| Formula | Space group | Theory | Remark | Formation energy [eV per atom] |
|---|---|---|---|---|
| Ti₅ZnTl₂ | I4/mmm | DFT (PBEsol) | - | -0.01 |
| Ca8Zn6AlCd | Cmmm | PET-OMat-S (machine-learned potential) | - | -0.25 |
| NiGe₄ | P3₁21 | SevenNet-l3i5 (machine-learned potential) | - | -0.03 |
| ZnNi₅ | R32 | DFT (r2SCAN) | - | -0.03 |
| ordered ZnSe₀.₁₂₅Te₀.₈₇₅ | Pmm2 | DFT (r2SCAN) | - | -0.59 |
| Ti₄MoCu₃ | P4/mmm | DFT (r2SCAN) | - | -0.10 |
| In₅AlP₅Sb | P3m1 | DFT (PBEsol) | - | -0.19 |
| V₄CrNi₃ | P4/mmm | rMS-RPBEl | doubtful: it includes the strain energy of another functional's geometry | -0.04 |